Computed values

Calculations on a Zn atom (bonded to 4 O; 2.86 Å from the defect) at interstitial H (charge -1; as H on metal; nearest metals Ga at 1.6 Å, Zn at 2.4 Å, Ga at 2.8 Å, Zn at 2.9 Å and Ga at 3.0 Å) in In-Ga-Zn oxide (amorphous, 1:4:1 metal atomic ratio) with LAK on r2SCAN geometries (remark: such values missed their lab check; a learned potential made the glass; usually not the lowest form at this charge) yield a ⁶⁷Zn quadrupole coupling constant (C_Q) of 20.6 MHz. Calculations on an O atom (neighbours Ga at 1.84 Å (which has 4 O), Ga at 2.08 Å (6 O), In at 2.13 Å (4 O), In at 2.39 Å (6 O)) in In-Ga-Zn oxide (amorphous, 3:2:1 metal atomic ratio) (melt-quench model no. 5, without defects, 1 eV smearing, energy calibration from the experimental ZnO peak position) with r2SCAN with half a core hole (remark: not checked against measurements; a learned potential made the glass) yield an O K-edge absorption cross section at the 1st of 3 peaks of 0.78 Mb, an oxygen K-edge photoabsorption cross section at peak 2 of 3 of 1.11 Mb and an oxygen K-edge X-ray absorption cross section at peak 3 of 3 of 1.25 Mb. With r2SCAN ΔSCF, we obtain for an In atom (with a share of the trapped electrons; neighbours O at 2.12, 2.13, 2.14 and 2.29 Å; nearest metal Ga at 2.64 Å; 1.69 Å from the defect) at an O vacancy (charge 0; the missing O was bonded to 2 In, 1 Ga and 1 Zn; nearest metals In at 1.7 Å, Ga at 1.8 Å, In at 2.7 Å, Zn at 2.7 Å and Ga at 3.6 Å) in amorphous In-Ga-Zn oxide (In:Ga:Zn = 3:1:2) (remark: not checked against measurements; a learned potential made the glass) a core-electron binding energy shift ΔCEBE of In 3d from the In mean in the defect-free film of -0.61 eV. Calculations on polar Pca2₁ orthorhombic ZrO2 (film constrained in plane to the (101) net of the polar phase, biaxially strained by -2%, in its own energetically favored orientation) with r2SCAN (remark: not checked against measurements) yield an energy above the polar Pca2_1 film of 0.0 meV per formula unit.